Simulation summary

When the (100) surface of orthorhombic HfGeO$_{4}$ in Cmmm (13.2 Å thick layer) is calculated with BLYP, the EA is 6.62 eV.
We ran DFT (PBEsol) on Au$_{Ir}$ in cubic Nb$_{3}$Ir in Pm$\bar{3}$n (sublattice concentration 1/8) and found that its unit cell dimension a is 5.121 Å, its average distance from the impurity site to the 12 nearest atoms is 2.900 Å and its ΔV$_{atom}$/V$_{atom}$ is 0.448 %.
When neutral V$_{Ge}$ (next to 2 Ge, 3 Si and 5 W) in orthorhombic WGeSi in Fmm2 (27-atom cell, μ$_{i}$ = μ$_{i}$(pure element)) is calculated with PET-OMat-S (machine-learned potential), the E$_{form}$ is 1.40 eV.
When rhombohedral BeGeAs$_{2}$ in R3m is calculated with MACE-MPA-0 (machine-learned potential), the cell volume per atom is 20.3 Å^3/atom.
When Sb$_{Sn}$ in cubic ordered Sn$_{0.375}$Si$_{0.125}$Ge$_{0.5}$ in P$\bar{4}$3m (sublattice concentration 1/12) is calculated with PBE+D3(BJ) (remark: doubtful: it includes the strain energy of another functional's geometry), the ΔE$_{sub}$ is 0.61 eV.
When a two-dimensional structure of hexagonal ordered In$_{0.5}$Ga$_{0.5}$Se in P6$_{3}$mc (1L) is calculated with optB88-vdW (remark: doubtful: it includes the strain energy of another functional's geometry), the ΔE$_{f}$ is -0.45 eV per atom.
We ran revPBE on the (11-20) surface of FeCo2 in P-3m1 (6.2 Å film) (remark: doubtful: it includes the strain energy of another functional's geometry) and found that its surface energy σ is 2.15 J/m^2.
We ran DFT (PBEsol) on the (001) surface of CsBSe3 in P21/c (11.8 Å film) and found that its EA is 3.10 eV.
When neutral O$_{i}$ in tetragonal Hf$_{2}$Ge in I4/mcm (24 atoms/cell) is calculated with DFT (PBEsol), the largest displacement of a host atom is 0.100 Å.
When the (10$\bar{1}$0) surface of 2H-AlP (6.7 Å thick layer) is calculated with HSE06@PBE, the EA is 3.68 eV.
We ran AM05 on C$_{N}$ in orthorhombic Li$_{2}$PNO$_{2}$ in Cmc2$_{1}$ (with 25% carbon) and found that its total spin moment m$_{s}$ of the cell is 1 μ_B and its maximum spin magnetic moment on a single atom is 0.656 μ_B.
When a neutral W-on-Nb antisite in NbWS2Se2 in P-6m2 (24-atom cell, from the pure elements) is calculated with DFT (PBEsol) (remark: doubtful: it includes the strain energy of another functional's geometry), the E$_{form}$ is 0.64 eV.
We ran r2SCAN meta-GGA on hexagonal Ta$_{3}$Nb$_{2}$WC$_{6}$ in P$\bar{6}$2m and found that its ρ is 11.99 g cm⁻³, its ⟨d$_{NN}$⟩ is 2.243 Å, its unit cell dimension a is 5.242 Å, its unit-cell edge length c is 5.730 Å, its average distance from Nb to its 6 nearest neighbors is 2.264 Å and its average distance from W to its 6 nearest neighbors is 2.226 Å.
When the (10-10) surface of PbCdSSe in P63mc (10.7 Å film) is calculated with DFT (PBE), the EA is 3.86 eV.
When a two-dimensional structure of trigonal HfSeS in P3m1 (1L) is calculated with HSE06@PBE, the EA is 4.62 eV.
When a two-dimensional structure of monoclinic HfZr$_{2}$Se$_{5}$Te in Cm (1L) is calculated with DFT (PBE) (remark: doubtful: the average over energy may be far from the value at the Fermi level itself, and can even change the other way), the density of states N(E) averaged over approximately E$_{F}$ ± 0.2 eV is 0.120 states/eV per atom.